Calculated properties

Within r2SCAN+rVV10, AgScTe<sub>2</sub> in R3m is found to have an effective mass of conduction electrons within the a–b plane of 0.53 m₀ and an electron m* (∥ c) of 0.81 m₀.
Within DFT-r2SCAN, the 193Ir Mössbauer spectrum of Zr<sub>2</sub>IrAs in P2<sub>1</sub>/m is found to have a δ<sub>IS</sub> (Ir, rel. to Ir metal) of 2.07 mm/s.
Within DFT-r2SCAN, BaTi<sub>4</sub>N<sub>6</sub> in Cmcm is found to have a K/μ of 1.77, a P-wave velocity V<sub>P</sub> of 8.08 km s⁻¹, a speed of sound (transverse waves) of 4.59 km s⁻¹, a mean sound velocity v<sub>m</sub> of 5.10 km s⁻¹, a Debye temperature (Θ<sub>D</sub>) of 673 K and a κ<sub>min</sub> of 1.9 W/m·K.
AuZn<sub>6</sub>Ga<sub>12</sub> in R-3 was studied in DFT-r2SCAN, where its density of states at the Fermi energy including spin-orbit interaction equals 0.27 per eV per atom.
C<sub>2</sub>H<sub>8</sub>AuBrN<sub>4</sub>S<sub>2</sub> in C2/c was studied in r2SCAN+rVV10, where its average Au Bader charge equals 0.10 e, its average C Bader charge equals 1.06 e, its average N Bader charge equals -1.30 e, its average H Bader charge equals 0.47 e, its average S Bader charge equals -0.02 e and its average Br Bader charge equals -0.75 e.
NiGaCr<sub>4</sub>Se<sub>8</sub> in F-43m was studied in DFT-r2SCAN, where its density of states effective mass for electrons equals 0.93 m₀, its effective density of states at the conduction band edge at 300 K equals 2.2e+19 cm^-3, its energy separation to the next conduction band of the same spin equals 0.24 eV, its hole effective mass m<sub>p</sub>* equals 1.5 m₀, its density of states effective mass of holes equals 2.4 m₀ and its valence band effective density of states N<sub>v</sub> at 300 K equals 9.1e+19 cm^-3.
IrPt2Ag in R-3m was studied in DFT-r2SCAN, where its σ<sub>abs</sub>/V for a small spherical nanoparticle in water at λ = 400–700 nm equals 13 μm²/μm³ and its σ<sub>abs</sub>/V for a small spherical nanoparticle in water at λ = 700–1350 nm equals 2.1 μm²/μm³.
HfZr<sub>6</sub>Al in P4/mmm was studied in DFT-r2SCAN, where its mean atoms-in-molecules (AIM) basin volume for Hf equals 25.8 Å³, its mean atoms-in-molecules (AIM) basin volume for Zr equals 21.0 Å³ and its mean atoms-in-molecules (AIM) basin volume for Al equals 24.7 Å³.
Ca3BiP in Pnma was studied in r2SCAN shifted to the HSE06 gap + spin-orbit coupling, where its refractive index extrapolated to infinite wavelength equals 3.04, its ε<sub>∞</sub> equals 9.25, its real refractive index (589 nm) equals 4.07, its double refraction at long wavelengths equals 0.083, its birefringence at 589 nm equals 0.082 and its absorption threshold for vertical transitions at α = 1 μm⁻¹ equals 1.30 eV.
LaYGaAl in Amm2 was studied in DFT-r2SCAN, where its imaginary dielectric function ε<sub>2</sub> (interband only) at 3 eV equals 12 and its imaginary dielectric function ε<sub>2</sub> (interband only) at 5 eV equals 11.
C<sub>16</sub>H<sub>17</sub>N<sub>3</sub>O<sub>3</sub> in P-1 was studied in r2SCAN+rVV10, where its enthalpy of formation equals -0.1 eV/atom.
Sr2PbMnO6 in P21/c was studied in r2SCAN+U, where its valence-band hole effective mass at an angle of 14° to a equals 4.1 m₀, its hole effective mass along b equals 4.4 m₀ and its m<sub>h</sub> at 14° to the (001) plane normal equals 5.3 m₀.
YMg3Pd in P21/m was studied in DFT-r2SCAN, where its elastic stiffness C11 equals 95.2 GPa, its elastic stiffness C12 equals 29.7 GPa, its elastic stiffness C13 equals 40.3 GPa, its elastic stiffness C22 equals 101 GPa, its elastic stiffness C23 equals 24.8 GPa and its elastic stiffness C33 equals 102 GPa.
Within r2SCAN+rVV10, La<sub>4</sub>ZnSe<sub>2</sub>S in P2/m is found to have a Se 4p orbital occupancy per atom of 4.4, an occupied Se 4p band center relative to the Fermi level of -4.09 eV, a S 3p orbital occupancy per atom of 4.5 and an occupied S 3p band center relative to the Fermi level of -4.31 eV.
Within r2SCAN+rVV10, C<sub>8</sub>H<sub>24</sub>Cl<sub>2</sub>N<sub>2</sub>O in C2/c is found to have an energy offset between the first and second valence bands of 0.00 eV.
Mg4PdSn3 in P4/mmm was studied in DFT-r2SCAN, where its V/N equals 21 Å3/atom.
TiPd14Ag in P4/mmm was studied in DFT-r2SCAN, where its unscreened free-carrier plasma energy ħω_p equals 4.55 eV, its smallest principal value of unscreened ħω_p equals 3.98 eV, its lowest plasmon frequency equals 7.95 eV, its −ε′/ε″ (633 nm) equals 0.61, its α<sub>s</sub> (opaque sample) equals 28 % and its daylight transmittance of a 10 nm film equals 19 %.
Within r2SCAN+rVV10, K<sub>5</sub>PdO<sub>2</sub>I in P4/mmm is found to have a density of states effective mass for electrons of 1.5 m₀, an effective density of states at the conduction band edge at 300 K of 4.6e+19 cm^-3, an energy separation to the next conduction band of 1.80 eV, a hole effective mass m<sub>p</sub>* of 9.8 m₀, a density of states effective mass of holes of 11 m₀ and a valence band effective density of states N<sub>v</sub> at 300 K of 9.7e+20 cm^-3.
Within r2SCAN+rVV10, In<sub>2</sub>SiSeS<sub>2</sub> in C2/m is found to have an In 5s orbital occupancy per atom of 1.8, an occupied In 5s band center relative to the valence band maximum of -3.37 eV, an In 5p orbital occupancy per atom of 1.0, a Si 3p orbital occupancy per atom of 2.2, a Se 4p orbital occupancy per atom of 4.5 and an occupied Se 4p band center relative to the valence band maximum of -3.15 eV.
Within DFT-r2SCAN, CaNi<sub>2</sub>Zn<sub>5</sub> in Immm is found to have an average Ca Bader charge of 1.40 e, an average Ni Bader charge of -0.67 e and an average Zn Bader charge of -0.01 e.
KNaTeO3·3H2O in #159 was studied in DFT-r2SCAN, where its magnitude of the Na quadrupole coupling constant equals 0.637 MHz, its max. NQR freq. (Na) equals 0.319 MHz, its V<sub>zz</sub> at the Te nucleus equals -42.2 ×10²¹ V/m² and its asymmetry parameter η of the Te EFG tensor equals 0.00.
La<sub>3</sub>MgAlSe<sub>7</sub> in P6<sub>3</sub> was studied in r2SCAN+rVV10 shifted to the HSE06 gap, where its absorption threshold for vertical transitions at α = 1 μm⁻¹ equals 3.23 eV, its calculated onset–gap separation (E<sub>onset</sub> − E<sub>gap</sub>) equals 0.34 eV, its absorption threshold for vertical transitions at α = 10 μm⁻¹ equals 3.56 eV, its direct absorption coefficient at 589 nm equals 0.00 per μm and its limiting efficiency of a 0.5-micrometre-thick solar cell based on the direct absorption spectrum equals 2.2 %.
SiH<sub>2</sub>Br<sub>6</sub> in C2/c was studied in r2SCAN+rVV10, where its electron band mass equals 0.99 m₀.
Within DFT-r2SCAN, Co2NbGa in Fm-3m is found to have an imaginary dielectric function ε<sub>2</sub> (interband only) at 0.5 eV of 12, an imaginary dielectric function ε<sub>2</sub> (interband only) at 0.75 eV of 13, an imaginary dielectric function ε<sub>2</sub> (interband only) at 1 eV of 12, an imaginary dielectric function ε<sub>2</sub> (interband only) at 1.25 eV of 12, an imaginary dielectric function ε<sub>2</sub> (interband only) at 1.5 eV of 9.9 and an imaginary dielectric function ε<sub>2</sub> (interband only) at 2 eV of 18.
Zn<sub>2</sub>Mn<sub>3</sub>O<sub>8</sub> in C2/m was studied in r2SCAN+U, where its bulk modulus equals 163 GPa.
ordered Sr<sub>0.25</sub>Ca<sub>0.75</sub>Mg<sub>2</sub> in R3m was studied in DFT-r2SCAN, where its unscreened free-carrier plasma energy ħω_p equals 4.64 eV, its lowest plasmon frequency equals 9.87 eV, its −ε′/ε″ (633 nm) equals 2.9, its α<sub>s</sub> (opaque sample) equals 21 %, its daylight transmittance of a 10 nm film equals 53 % and its spectral extent of optical hyperbolicity equals 0.00 eV.
Ba5SnGe2 in I4/mcm was studied in DFT-r2SCAN, where its V<sub>zz</sub> at the Sn nucleus equals 1.56 ×10²¹ V/m², its asymmetry parameter η of the Sn EFG tensor equals 0.00, its V<sub>zz</sub> at the Ge nucleus equals 10.6 ×10²¹ V/m², its asymmetry parameter η of the Ge EFG tensor equals 0.10, its magnitude of the Ge quadrupole coupling constant equals 50.4 MHz and its max. NQR freq. (Ge) equals 8.39 MHz.
Within DFT-r2SCAN, Mn<sub>2</sub>GaCr<sub>3</sub>Se<sub>8</sub> in R-3m is found to have a magnetization M of 0.0 μB per atom.
Within DFT-r2SCAN, KSn<sub>2</sub>(AsO<sub>4</sub>)<sub>3</sub> in R-3c is found to have an elastic shear modulus of 32.4 GPa, an E-modulus of 87.8 GPa, a Poisson ratio of 0.35, a D<sub>calc</sub> of 4.17 g/cm3, a bulk modulus B of 99.9 GPa and an A<sub>U</sub> of 2.0.
La<sub>2</sub>PdPt in Amm2 was studied in DFT-r2SCAN, where its lightness in the CIE L*a*b* color space equals 73, its a* equals 6, its CIE b* equals 2 and its CIELAB chroma equals 7.
K<sub>2</sub>MgHfSe<sub>4</sub> in P2/m was studied in r2SCAN+rVV10, where its shortest Hf–Se bond length equals 2.67 Å, its shortest Mg–Se bond length equals 2.74 Å and its shortest K–Se bond length equals 3.18 Å.
Within DFT-r2SCAN, Rb<sub>3</sub>IrF<sub>7</sub> in Cm is found to have a distance to the convex hull of 51 meV per atom, a cohesion energy of 3.87 eV/atom, a D<sub>calc</sub> of 4.66 g/cm3, a SOC-corrected formation energy of -2.481 eV/atom and an atomisation energy per atom including spin-orbit effects of 3.82 eV/atom.